DFT results

Crystal & Space group & Functional & Density ρ [g cm⁻³] & Formation energy with respect to competing phases [meV atom⁻¹] & Atomisation energy per atom [eV atom⁻¹] \\
\hline
C$_2$Te$_2$F$_6$ & P2$_1$/c & r2SCAN+rVV10 & 3.63 & 409 & 3.87 \\
ZnBeSi2N4 & Pc & r²SCAN & 4.16 & 30 & 5.36 \\